Computed values

[TM] tetragonal KLaF4 (potassium lanthanum fluoride) (P4/mmm, no. 123): atomic volume = 17 Å3/atom
[MS2] hexagonal Ti6InSi (titanium indium silicide) (P-6m2, no. 187): atomic volume = 17 Å3/atom
[WC] orthorhombic C1 Si2 Sn1 (Fmm2, no. 42), biaxial ε_∥ = +3%, (010) plane: atomic volume = 19 Å3/atom
[optB88-vdW] tetragonal ordered ZnS0.5Se0.5 (P-4m2, no. 115): atomic volume = 22 Å3/atom
[PBEsol] tetragonal Co2NiZnN (cobalt nickel zinc nitride) (P4/mmm, no. 123): atomic volume = 10 Å3/atom
[SevenNet-0 (machine-learned potential)] monoclinic Y-Ag-Sn compound Y2Ag2Sn (P2/m, no. 10) (remark: doubtful: it relaxed to a cell whose proportions differ from the given one's by over 8%): atomic volume = 24 Å3/atom
[HSE06] monoclinic Ba1 O3 P1 (C2/m, no. 12): atomic volume = 14 Å3/atom
[r2SCAN] AlB4N5 (I-4m2): atomic volume = 7 Å3/atom